Calculated properties

DFT (r2SCAN) predicts that a Ru-on-Zn substitution in zinc-blende ZnS (remark: this charge state isn't settled) has a nearest-neighbor Ru-S distance (charge state 0) of 2.32 Å and an off-center displacement of Ru (charge state 0) of 0.01 Å.

r2SCAN+rVV10 gives a Ru-on-Ge substitution in ordered GeSe₀.₂₅S₀.₇₅ (space group P1̄) (ordered-alloy cell, site 2i, S coordination number 3, mean interatomic distance to these S atoms 2.44 Å) (remark: this charge state isn't settled) a nearest-neighbor Ru-S distance (charge state -2) of 2.35 Å and an off-center displacement of Ru (charge state -2) of 0.95 Å.